Crystal	System	Method	Remark	Lower limit of the common logarithm of the Mo(110)-to-ZrO₂ uptake-rate ratio at 250 °C	Lower limit of the common logarithm of the Mo(110)-to-ZrO₂ uptake-rate ratio at 400 °C	Lower limit of the common logarithm of the Mo(110)-to-ZrO₂ uptake-rate ratio at 550 °C	Upper end of the range of log10(rate on Mo(110) / rate on ZrO₂) for uptake at 250 °C	Upper end of the range of log10(rate on Mo(110) / rate on ZrO₂) for uptake at 400 °C	Upper end of the range of log10(rate on Mo(110) / rate on ZrO₂) for uptake at 550 °C
pristine Mo(110) against hydroxylated m-ZrO₂(-111) carrying 4.5 μ-OH per nm²	initial uptake of MoCl5 after the inhibitor acetylacetone (enol) (100 Pa; a layer with a one-molecule gap in each cell wherever it stays), precursor supplied at 10 Pa	transition-state theory on optB88-vdW//r2SCAN+rVV10 (no better than guessing on published processes)	r2SCAN+rVV10 missed its lab check on sticking probabilities; first steps on ideal surfaces, not a film's selectivity; the limits are for a further step that takes 1 s or no time; this approach missed its lab check on selectivity; uptake on Mo(110) may be too high; uptake on ZrO2 may be too high	0.0	0.0	0.0	1.2	3.3	3.6